Crystal  Symmetry  Case  Theory  Remark  Result
Co2ZnGe  P4/mmm  -  MACE-MPA-0 (machine-learned potential)  -  arithmetic mean of the Voigt and Reuss shear moduli 67.59 GPa; Young's modulus (Voigt–Reuss–Hill average) 180.3 GPa; elastic stiffness c11 246.7 GPa; elastic stiffness c12 156.0 GPa; elastic stiffness c13 152.0 GPa; elastic stiffness c33 220.7 GPa
Pd<sub>3</sub>Cu<sub>4</sub> intermetallic  No. 148  -  DFT-PBEsol  -  enthalpy of formation -0.11 eV/atom
tin silicide (SnSi<sub>5</sub>)  No. 1  substitutional germanium impurity at the silicon site (site 8 of 10), on 1 of 30 sublattice sites  GW (G0W0 from HSE06)  -  calculated maximum gap around the Fermi energy 0.717 eV; calculated energy of the lowest unoccupied state relative to the highest occupied state 0.717 eV
3R-MoS2  R3m  Si substituting for Mo, 1 in 12  vdW-DF2  doubtful: it includes the strain energy of another functional's geometry  substitutional energy 4.19 eV
potassium scandium selenide (KScSe<sub>2</sub>)  No. 160  (11-20) face, 5.9 Å thin film  hybrid DFT (HSE06)  -  average nearest-neighbor distance 2.740 Å; slab thickness between the outermost nuclei 4.930 Å; minimum atomic pair distance r<sub>min</sub> 2.525 Å
NaPoSe<sub>2</sub>  No. 141  neutral sodium vacancy, supercell size: 32 atoms, reference: pure elements  hybrid DFT (HSE06)  doubtful: it includes the strain energy of another functional's geometry  formation energy E<sub>f</sub> 2.45 eV
Zr3CrO  Cmcm  -  DFT-PBEsol  -  transverse acoustic velocity v<sub>T</sub> in polycrystalline form 3.263 km s⁻¹; Debye temperature derived from elastic moduli 430.9 K
scheelite-type strontium chromate  -  -  MACE-MPA-0 (machine-learned potential)  -  bulk modulus B<sub>0</sub> 66 GPa